First-principles data

monoclinic NiAl2O4 (Cm); r2SCAN+U; Bader volume averaged over Ni sites: 8.5 Å3; Bader volume averaged over Al sites: 3.4 Å3; Bader volume averaged over O sites: 12.5 Å3
Y2RuF2 (I4/mmm); r2SCAN; Bader volume averaged over Y sites: 14.0 Å3; Bader volume averaged over Ru sites: 30.5 Å3; Bader volume averaged over F sites: 11.4 Å3
trigonal MgNiMnF6 (P-31c); r2SCAN+U; Bader volume averaged over Mg sites: 4.4 Å3; Bader volume averaged over Ni sites: 8.7 Å3; Bader volume averaged over Mn sites: 10.2 Å3; Bader volume averaged over F sites: 13.5 Å3
triclinic C18H18CuN8O16 (P-1); r2SCAN+rVV10; Bader volume averaged over Cu sites: 10.2 Å3; Bader volume averaged over C sites: 8.7 Å3; Bader volume averaged over O sites: 15.1 Å3; Bader volume averaged over N sites: 7.7 Å3; Bader volume averaged over H sites: 5.8 Å3
cubic TiVWMo (F-43m); r2SCAN; Bader volume averaged over Ti sites: 10.2 Å3; Bader volume averaged over V sites: 11.9 Å3; Bader volume averaged over W sites: 20.8 Å3; Bader volume averaged over Mo sites: 18.6 Å3
rhombohedral K2LiSbI6 (R3); r2SCAN+rVV10; Bader volume averaged over K sites: 24.2 Å3; Bader volume averaged over Li sites: 4.3 Å3; Bader volume averaged over Sb sites: 22.9 Å3; Bader volume averaged over I sites: 53.0 Å3
hexagonal TbIr3B2 (P6/mmm); r2SCAN; Bader volume averaged over Tb sites: 14.8 Å3; Bader volume averaged over Ir sites: 17.2 Å3; Bader volume averaged over B sites: 7.0 Å3
CeIr2Si2 (P4/nmm); r2SCAN; Bader volume averaged over Ce sites: 18.4 Å3; Bader volume averaged over Ir sites: 22.6 Å3; Bader volume averaged over Si sites: 10.8 Å3
Pt5Zn (C2/m); r2SCAN; Bader volume averaged over Pt sites: 16.0 Å3; Bader volume averaged over Zn sites: 10.0 Å3
YIr2Ga3 (Cmcm); r2SCAN; Bader volume averaged over Y sites: 15.7 Å3; Bader volume averaged over Ir sites: 22.1 Å3; Bader volume averaged over Ga sites: 14.6 Å3
triclinic C13H8BrClFNO (P-1); r2SCAN+rVV10; Bader volume averaged over C sites: 9.7 Å3; Bader volume averaged over H sites: 5.9 Å3; Bader volume averaged over O sites: 16.5 Å3; Bader volume averaged over N sites: 14.2 Å3; Bader volume averaged over Br sites: 36.8 Å3; Bader volume averaged over Cl sites: 30.6 Å3
tetragonal SrScZn2 (P4/mmm); r2SCAN; Bader volume averaged over Sr sites: 20.9 Å3; Bader volume averaged over Sc sites: 13.1 Å3; Bader volume averaged over Zn sites: 29.1 Å3
tetragonal La2YSn (P4/mmm); r2SCAN; Bader volume averaged over La sites: 29.1 Å3; Bader volume averaged over Y sites: 22.2 Å3; Bader volume averaged over Sn sites: 42.4 Å3
TlCrGeTe3 (P21/m); r2SCAN+rVV10; Bader volume averaged over Tl sites: 31.3 Å3; Bader volume averaged over Cr sites: 12.4 Å3; Bader volume averaged over Ge sites: 19.9 Å3; Bader volume averaged over Te sites: 37.2 Å3
triclinic MgCo2(PO4)2F2 (P-1); r2SCAN+U; Bader volume averaged over Mg sites: 4.6 Å3; Bader volume averaged over Co sites: 7.6 Å3; Bader volume averaged over P sites: 2.8 Å3; Bader volume averaged over O sites: 15.0 Å3; Bader volume averaged over F sites: 13.1 Å3
monoclinic Cd3O2 (Cc); r2SCAN; Bader volume averaged over Cd sites: 18.4 Å3; Bader volume averaged over O sites: 13.9 Å3
Ni2RhPt8 (C2/m); r2SCAN; Bader volume averaged over Ni sites: 9.9 Å3; Bader volume averaged over Rh sites: 13.4 Å3; Bader volume averaged over Pt sites: 15.8 Å3
monoclinic LaFe2Br8 (Cm); r2SCAN+U+rVV10; Bader volume averaged over La sites: 22.1 Å3; Bader volume averaged over Fe sites: 13.4 Å3; Bader volume averaged over Br sites: 39.2 Å3
tetragonal Hf4NiGa (I422); r2SCAN; Bader volume averaged over Hf sites: 18.4 Å3; Bader volume averaged over Ni sites: 18.4 Å3; Bader volume averaged over Ga sites: 20.1 Å3
monoclinic Fe2PdBr8 (C2/m); r2SCAN+U+rVV10; Bader volume averaged over Fe sites: 12.5 Å3; Bader volume averaged over Pd sites: 18.4 Å3; Bader volume averaged over Br sites: 36.6 Å3
orthorhombic La2Ni9Ga (Cmmm); r2SCAN; Bader volume averaged over La sites: 19.3 Å3; Bader volume averaged over Ni sites: 13.1 Å3; Bader volume averaged over Ga sites: 14.2 Å3
monoclinic Cs3GaS3 (C2/m); r2SCAN+rVV10; Bader volume averaged over Cs sites: 38.7 Å3; Bader volume averaged over Ga sites: 13.0 Å3; Bader volume averaged over S sites: 36.2 Å3
tetragonal Y2MgHf (P4/mmm); r2SCAN; Bader volume averaged over Y sites: 21.7 Å3; Bader volume averaged over Mg sites: 29.9 Å3; Bader volume averaged over Hf sites: 36.5 Å3
monoclinic Ba4RhSb (C2/c); r2SCAN; Bader volume averaged over Ba sites: 38.5 Å3; Bader volume averaged over Rh sites: 37.8 Å3; Bader volume averaged over Sb sites: 59.5 Å3
Nb3Mn (Fm-3m); r2SCAN; Bader volume averaged over Nb sites: 17.3 Å3; Bader volume averaged over Mn sites: 15.1 Å3
Ca2Pd2ZnAl (Ibam); r2SCAN; Bader volume averaged over Ca sites: 15.4 Å3; Bader volume averaged over Pd sites: 35.1 Å3; Bader volume averaged over Zn sites: 16.2 Å3; Bader volume averaged over Al sites: 9.6 Å3
AgMnF6 (P-1); r2SCAN+U; Bader volume averaged over Ag sites: 15.0 Å3; Bader volume averaged over Mn sites: 6.2 Å3; Bader volume averaged over F sites: 13.4 Å3
orthorhombic Ni5VO4(BO3)2 (Pmc21); r2SCAN+U; Bader volume averaged over Ni sites: 8.5 Å3; Bader volume averaged over V sites: 7.4 Å3; Bader volume averaged over B sites: 1.6 Å3; Bader volume averaged over O sites: 11.4 Å3
tetragonal BaMg2Zr2O7 (I4/mmm); r2SCAN; Bader volume averaged over Ba sites: 22.9 Å3; Bader volume averaged over Mg sites: 4.8 Å3; Bader volume averaged over Zr sites: 9.8 Å3; Bader volume averaged over O sites: 14.6 Å3
tetragonal SrAgAl3 (I4mm); r2SCAN; Bader volume averaged over Sr sites: 19.3 Å3; Bader volume averaged over Ag sites: 31.0 Å3; Bader volume averaged over Al sites: 19.6 Å3
monoclinic NiIrZn (C2/m); r2SCAN; Bader volume averaged over Ni sites: 10.9 Å3; Bader volume averaged over Ir sites: 16.6 Å3; Bader volume averaged over Zn sites: 10.5 Å3
tetragonal MoNiAu2 (P4mm); r2SCAN; Bader volume averaged over Mo sites: 14.0 Å3; Bader volume averaged over Ni sites: 11.5 Å3; Bader volume averaged over Au sites: 17.6 Å3